First-principles data

formula, space group, case, method, total energy per atom referenced to zero strain [meV/atom], "σ (uniaxial, tension positive) [GPa]"
MgZnGeSiAs4, "I-4, #82", +2.4% uniaxial deformation along [110], r²SCAN, 3.633, 2.068